Computed values

Task: estimate the rVV10 result for a sheet of GeBi2Te4 [R3m] (1 layer) (remark: doubtful).
Answer: ionization potential 5.33 eV